Simulation summary

Al₄Cu₂CoIr [Cmm2], Pd substitutional on Cu, 1-in-8 replacement
functional: PET-OMat-S (machine-learned potential)
substitution energy: -0.91 eV